compound, case, functional, remark, result
tetragonal (P42/nmc) ZrO2 with In on 6.25% of the cation sites and compensating vacancies on 1.56% of the O sites, "clamped to the polar phase's (111) plane at -2% biaxial strain, in its own lowest orientation, one quasi-random Zr30In2O63 cell", r2SCAN+rVV10, -, average first-shell bond length of Zr 2.146 Å
perovskite SrZrO3 with 1 Zn_Zr and 2 Ta_Zr substitutions in 8 formula units, "lowest-energy configuration found, relaxed to zero stress, space group P-1", r2SCAN+rVV10, not checked against measurements, average bond length d_av of Zr 2.091 Å; smallest nearest-neighbor distance around Zr 2.056 Å; ECN of Zr 6; largest zirconium shift from the ideal position 0.00 Å; largest oxygen shift from the ideal position 0.51 Å